Crystal  Method  new Nb–Cl bond length in the first product [Å]  Mayer bond index for the Nb-Cl bond formed in the first product  Hirshfeld atomic charge of niobium in product 1 [e]  r_Al–I (new bond in product 2) [Å]  Second-product Mayer bond order for the newly created Al–I bond  Partial atomic charge of aluminum in the second product (Hirshfeld method) [e]
the gas-phase ligand exchange NbI5 + Al(CH3)2Cl → NbClI4 + Al(CH3)2I  ωB97X-D3(BJ)  2.30  1.17  0.51  2.47  1.13  0.53